DFT results

We ran PBEsol on amorphous W80C20 (melt-quenched) (remark: a learned potential made the glass) and found that its typical distance from C to the nearest C is 3.06 Å, its typical distance from C to the nearest W is 2.07 Å and its typical distance from W to the nearest W is 2.63 Å. When a random distribution of interstitial carbon in W (Im-3m) (concentration of 6.0 per 100 host sites) is calculated with PBEsol, the typical distance from C to the nearest C is 4.02 Å, the typical distance from C to the nearest W is 1.96 Å and the typical distance from W to the nearest W is 2.67 Å. When a random distribution of interstitial carbon in Mo (Im-3m) (concentration of 3.0 per 100 host sites) is calculated with PBEsol, the typical distance from C to the nearest C is 4.76 Å, the typical distance from C to the nearest Mo is 1.97 Å and the typical distance from Mo to the nearest Mo is 2.67 Å. We ran PBEsol on a random distribution of interstitial carbon in Al3Sc (Pm-3m) (concentration of 2.9 per 100 host sites) and found that its typical distance from C to the nearest C is 5.51 Å, its typical distance from C to the nearest Sc is 2.17 Å, its typical distance from C to the nearest Al is 2.02 Å, its typical distance from Sc to the nearest Sc is 4.05 Å, its typical distance from Sc to the nearest Al is 2.86 Å and its typical distance from Al to the nearest Al is 2.86 Å.